First-principles data

* polar orthorhombic HfO$_2$ (space group Pca2$_1$, No. 29), Si$_\text{Hf}$-V$_\text{O}$, charge -1, spin 1/2, on the O site with 3 Hf at a mean 2.10 Å, about C1 symmetry, nucleus: Hf with 7 O at 2.07 to 2.26 Å, 3.15 Å from the atom with the most spin: hybrid DFT (HSE06) (remark: the electron may be partly the host's own) Voronoi spin population of the atom 0.047 electrons, atomic p spin population ρ$_p$ (PAW sphere) 0.001 electrons, d-orbital spin population in the atom's PAW sphere 0.036 electrons
* 4H-SiC (space group P6$_3$mc, No. 186), B$_\text{C}$-Sc$_\text{Si}$, 4H polytype, charge -1, spin 1/2, on the hexagonal site of C and the quasi-cubic site of Si, about Cs symmetry, nucleus: Si with 4 C at 1.86 to 1.89 Å, 4.52 Å from the atom with the most spin, mean of 2 alike: hybrid DFT (HSE06) Voronoi spin population of the atom 0.011 electrons, integrated s spin density inside the atomic PAW sphere 0.002 electrons, atomic p spin population ρ$_p$ (PAW sphere) 0.006 electrons, d-orbital spin population in the atom's PAW sphere 0.001 electrons
* zircon-type HfSiO$_4$, La$_\text{Hf}$-Si$_\text{Hf}$, charge -2, spin 1/2, about C1 symmetry, nucleus: Si with 3 O at 1.71 to 1.77 Å, part of the defect and with the most spin: hybrid DFT (HSE06) Voronoi spin population of the atom 0.618 electrons, integrated s spin density inside the atomic PAW sphere 0.258 electrons, atomic p spin population ρ$_p$ (PAW sphere) 0.152 electrons, d-orbital spin population in the atom's PAW sphere 0.004 electrons
* diamond cubic Si (space group Fd$\bar{3}$m, No. 227), Au$_\text{Si}$-In$_\text{Si}$, charge -1, spin 1/2, about Cs symmetry, nucleus: In with 3 Si at 2.53 to 2.54 Å and 1 Au at 2.74 Å, part of the defect, 3.84 Å from the atom with the most spin: hybrid DFT (HSE06) Voronoi spin population of the atom 0.005 electrons, integrated s spin density inside the atomic PAW sphere -0.002 electrons, atomic p spin population ρ$_p$ (PAW sphere) 0.003 electrons, d-orbital spin population in the atom's PAW sphere 0.009 electrons
* diamond-cubic Ge, Al$_\text{Ge}$-S$_\text{Ge}$, at the measured lattice, charge 0, spin 1/2, about C3v symmetry, nucleus: Ge with 4 Ge at 2.45 Å, 3.92 Å from the atom with the most spin, mean of 6 alike: r2SCAN on HSE06 geometries (remark: the cell is far too small for this state; sensitive to the k-mesh) Voronoi spin population of the atom 0.016 electrons
* cubic Y2O3 (space group Ia-3), N on O's site next to a vacancy of Y, charge -1, spin 1/2, on the Y site with 6 O at a mean 2.28 Å, about C1 symmetry, nucleus: Y with 5 O at 2.25 to 2.30 Å and 1 N at 2.41 Å, 2.41 Å from the atom with the most spin: PBEsol on HSE06 geometries (remark: this charge is never the stable one) Voronoi spin population of the atom 0.009 electrons
* bixbyite In2O3 (space group Ia-3), Zn on In's site next to Zn on In's site, charge -1, spin 1/2, on the In site with 6 O at a mean 2.18 Å and the In site with 6 O at a mean 2.19 Å, about C1 symmetry, nucleus: Zn with 6 O at 2.07 to 2.25 Å, part of the defect, 2.07 Å from the atom with the most spin: hybrid DFT (HSE06) (remark: this charge is never the stable one) Voronoi spin population of the atom 0.002 electrons, integrated s spin density inside the atomic PAW sphere -0.006 electrons, atomic p spin population ρ$_p$ (PAW sphere) -0.004 electrons, d-orbital spin population in the atom's PAW sphere 0.014 electrons
* anatase TiO2 (space group I41/amd), Mn on Ti's site, charge -1, spin 2, about D2d symmetry, nucleus: Ti with 6 O at 1.92 to 2.02 Å, 3.02 Å from the atom with the most spin, mean of 4 alike: r2SCAN on HSE06 geometries Voronoi spin population of the atom 0.016 electrons